{"formula": "h-BN", "sg": "P63/mmc", "case": "Si on B's site next to a vacancy of N, at the measured lattice, charge +1, spin 1/2, about C2 symmetry, nucleus: B with 2 N at 1.41 to 1.42 Å, with the most spin, mean of 2 alike", "xc": "r²SCAN on HSE06 geometries", "remark": "in a test radical the isotropic part was over 25% off the all-electron value", "isotropic hyperfine parameter a for ¹¹B [MHz]": 196, "b(¹¹B) (A∥ = a + 2b) [MHz]": 19.3}